Computed values

Compound, Symmetry, Case, Theory, Remark, Theoretical band gap [eV], expt.
cubic PbCa3F8, "Pm-3m, no. 221", (001) in-plane biaxial strain of +1.6%, DFT-HSE06, -, 6.38, -
hexagonal Ni5V, "P-62m, no. 189", -, HISS, -, 0.00, -
tetragonal Zn2SnPbTe4, "I-4, no. 82", -, DFT-HSE06, -, 0.91, -
beta-Sn3N4, -, -, DFT (LDA), doubtful: the gap is so narrow that the bands may be crossed or inverted, 0.12, "Sn3N4 (γ, spinel, Fd-3m): band gap 1.55 eV"
monoclinic NaKTeBr2Cl4, "C2, no. 5", -, DFT-HSE06, -, 3.45, -
orthorhombic PbTiZrO2, "Cmcm, no. 63", -, DFT-r2SCAN, -, 0.00, -
NaMgRhH6, F-43m, -, TPSSh, -, 3.92, -
orthorhombic Al6Pt3NbTa2, "Cmmm, no. 65", -, HISS, -, 0.00, -
Pt5InGe, P4/mmm, -, DFT-PBEsol, -, 0.00, -
orthorhombic TiAgCuFr2Se4, "C222, no. 21", in the unit cell of Fr2CuAgTiTe4, DFT-PBEsol, -, 1.20, -
zircon VLuO4, -, uniaxial [110] strain of +1%, WC, -, 2.88, unstrained VLuO4 (I41/amd): band gap 3.8 eV (single crystal)
monoclinic SnGe4Si, "Cm, no. 8", -, HISS, -, 0.90, -
tetragonal AgPdSc, "I4mm, no. 107", in the unit cell of ScAuAg, DFT-r2SCAN, -, 0.00, -
gupeiite (Fe3Si), -, -, DFT-HSE06, -, 0.00, "band gap 0 eV (metallic, no gap)"
orthorhombic Ba4SbI4Cl, "Immm, no. 71", -, PBEsol0+SOC, -, 2.35, -
Y2LuAlS6, R3, -, AK13, -, 3.21, -
cubic KCsGeCl6, "F-43m, no. 216", -, DFT-HSE06, -, 3.47, -
La4Te2Se2HF3, Cm, -, DFT-HSE06, -, 1.75, -
trigonal Sn3Ge8Pb, "P3m1, no. 156", (11-20) in-plane biaxial strain of -1.5%, rVV10, -, 0.00, -
tetragonal GeSi4, "I-4m2, no. 119", -, evGW@r2SCAN, -, 1.13, "Si0.8Ge0.2 (alloy, amorphous): optical gap 1.62 eV (film, hydrogenated (a-Si1-xGex:H), glow discharge)"
cubic CuInSb, "F-43m, no. 216", -, BEEF-vdW, -, 0.00, -
orthorhombic Bi2O2S, "Pnnm, no. 58", -, DFT-PBEsol, -, 0.77, -
trigonal ZnBeTe2, "P3m1, no. 156", (0001) in-plane biaxial strain of -1.5%, M05, -, 3.23, -
orthorhombic InGaNBi, "Pmn2_1, no. 31", -, HISS, -, 0.00, -